Simulation summary

Crystal & Symmetry & Case & Method & Result \\
\hline
Cd3Zn2Te5 & R3m, no. 160 & uniaxial [11-20] strain of +1.5% & PET-OMat-S (machine-learned potential) & ΔE vs. the undeformed cell 0.962 meV/atom; longitudinal stress in uniaxial tension (+) or compression (−) 0.615 GPa \\
Y3Rh2Ag & P4/mmm, no. 123 & -0.75% (001) biaxial strain & PBEsol & ΔE vs. the undeformed cell 0.986 meV/atom; avg. in-plane stress (+ = tension) -1.113 GPa \\
Mg2Zn2S3Te & R3m, no. 160 & under biaxial strain of +1.5% in the (0001) plane, other dimensions fixed & PBEsol & ΔE vs. the undeformed cell 4.067 meV/atom; avg. in-plane stress (+ = tension) 1.825 GPa \\
SrZn2F6 & P-31m & +2% uniaxial strain along [1-100] & PET-MAD-S 1.6 (machine-learned potential) & ΔE vs. the undeformed cell 1.045 meV/atom; longitudinal stress in uniaxial tension (+) or compression (−) 1.173 GPa \\
CuPN2 & I-42d & -3.6% uniaxial strain along [001], other dimensions held & PET-OMat-S+D3(BJ) (machine-learned potential) & ΔE vs. the undeformed cell 12.34 meV/atom; longitudinal stress in uniaxial tension (+) or compression (−) -11.89 GPa \\
GaAlN2 & P4/mmm, no. 123 & uniaxial [100] strain of +3%, laterally clamped & r²SCAN & ΔE vs. the undeformed cell 13.38 meV/atom; longitudinal stress in uniaxial tension (+) or compression (−) 15.74 GPa \\
CuZn2GaTe4 & I-42m, no. 121 & +1.6% (100) biaxial strain & AM05 & ΔE vs. the undeformed cell 2.863 meV/atom; avg. in-plane stress (+ = tension) 1.047 GPa \\
BaMg5P4 & P-3m1, no. 164 & uniaxial [1-100] strain of +1.5% & PBEsol & ΔE vs. the undeformed cell 1.060 meV/atom; longitudinal stress in uniaxial tension (+) or compression (−) 1.033 GPa \\
rock-salt CaO & Fm-3m & -1% biaxial strain in the (111) plane & PBEsol & ΔE vs. the undeformed cell 2.351 meV/atom; avg. in-plane stress (+ = tension) -2.527 GPa \\
RbK2NaBr4 & P2/m, no. 10 & -1.5% (001) biaxial strain & r²SCAN & ΔE vs. the undeformed cell 1.162 meV/atom; avg. in-plane stress (+ = tension) -0.358 GPa \\
Ni3AgAu2In6 & R-3, no. 148 & under biaxial strain of +4.5% in the (0001) plane, other dimensions fixed & PET-MAD-S 1.6 (machine-learned potential) & ΔE vs. the undeformed cell 39.23 meV/atom; avg. in-plane stress (+ = tension) 6.305 GPa \\
MgO2 & Pa-3 & -4.5% biaxial strain in the (001) plane, other dimensions held & optB88-vdW & ΔE vs. the undeformed cell 47.78 meV/atom; avg. in-plane stress (+ = tension) -19.09 GPa \\